DFT results

Within optB86b-vdW, orthorhombic Ni2 Ru1 Si6 in Immm is found to have a calculated band gap of 0.00 eV.
Within PET-MAD-S 1.6 (machine-learned potential), rhombohedral Bi1 Br4 Cu1 in R-3m is found to have a ΔEf of -0.52 eV per atom.
triclinic In2 N4 Sc1 Y1 in P1 was studied in PBE (remark: doubtful), where its directional harmonic mean hole mass ⟨1/mh*⟩⁻¹ equals 0.685 m₀.
Within PBE+U, tetragonal La2 Ni3 O10 Y2 in I4/mmm is found to have a total magnetic moment per atom of 0.23 μ_B/atom.
orthorhombic Ca1 Sn1 in Cmcm was studied in WC, where its cell volume per atom equals 29.6 A^3/atom.
cubic tungsten trisulphide in Pm-3m was studied in LDA (VWN) (remark: doubtful: it includes the strain energy of another functional's geometry), where its total-energy difference E − E_P4/nmm equals 7.74 meV/atom.
tetragonal Ba1 Ni2 P2 in I4/mmm ((001)-plane biaxial strain: +1%) was studied in PBEsol, where its calculated band gap equals 0.00 eV. Experimentally, unstrained Ba1 Ni2 P2 (122 type, I4/mmm) has a band gap of 0 eV (a metal, no gap).
Within PBEsol, tetragonal Fe1 Mn1 Ni6 in P4/mmm is found to have a lattice parameter a of 3.499 angstrom, a lattice constant c of 7.003 angstrom, a ρ of 8.966 g/cm^3, an average nearest-neighbour interatomic distance of 2.461 angstrom, a shortest Fe nearest-neighbour distance of 2.456 angstrom and a longest Fe bond length in the first coordination shell of 2.474 angstrom.
A 2D sheet of phosphorus (biaxial in-plane strain ε = +1.6%) was studied in revPBE, where its ΔE vs. the undeformed cell equals 4.464 meV/atom and its avg. in-plane σ2D (tension > 0) equals 1.108 N/m.
monoclinic Ge2 Se3 Sn2 Te1 in Pm (under +2.25% shear between [010] and [001]) was studied in rev-vdW-DF2 (remark: doubtful: the k-points may have missed a band edge, or a crossing of bands), where its calculated minimum vertical band gap equals 0.652 eV.
SnSi2O6 in C222 was studied in PBE, where its effective mass of electrons equals 0.62 m₀.
Ta3AlC2 MAX phase ((10-10)-plane biaxial strain: +1.2%) was studied in r2SCAN, where its density of states N(E) averaged over approximately EF ± 0.4 eV equals 0.176 states/eV per atom, its ΔE vs. the undeformed cell equals 5.688 meV/atom and its ⟨σ∥⟩ (tension positive) equals 5.720 GPa.